We ran ωB97M-V//r2SCAN+rVV10 on 1-hexene adsorbed on methylated amorphous SiO2 (a model of SiOCH), with 2.8 Si-CH3 and 1.4 OH per nm² (1.45 nm² cell) (remark: not checked against measurements; one patch of a glass that a learned potential made; the slab may have a lower form) and found that its molecular adsorption energy (negative if bound) is -0.70 eV.